1. adsorption structure of HCOOH on bare, non-hydroxylated β-Ga2O3(010), molecular adsorption, coverage 0.73 nm⁻²: r2SCAN+rVV10 (remark: the surface is metastable, as it has a lower form; at best metastable, as a reacted form is lower in r2SCAN+rVV10; a bond of the surface opens) shortest O-Ga bond length between adsorbate and surface 1.86 Å, shortest C-O bond length between adsorbate and surface 1.46 Å, shortest O-H···O hydrogen bond length, from the adsorbate's H to the acceptor 1.55 Å, maximum change in C–O bond length upon adsorption 0.213 Å, maximum change in O–H bond length upon adsorption 0.036 Å, maximum change in C–H bond length upon adsorption -0.002 Å